Compound  Space group  Case  Functional  Remark  Result
NbSnS2Se2  P-3m1  V substituting for Sn, 1 in 4  optB88-vdW  doubtful  spin polarisation near the Fermi level 27.88 %; net spin moment of the cell 1.627 μB
VWMoRu  F-43m, No. 216  Cr(V), 1 in 8  r²SCAN  -  spin polarisation near the Fermi level 28.21 %; largest spin moment on one atom 3.014 μB
MnCo4Ga3  R-3m  -  GGA-PBEsol  doubtful: the average over energy may be far from the value at the Fermi level itself, and can even change the other way  spin polarisation near the Fermi level 32.80 %
CsFeF3  Pm-3m, No. 221  -  r²SCAN  -  spin polarisation near the Fermi level -100 %; largest spin moment on one atom 3.639 μB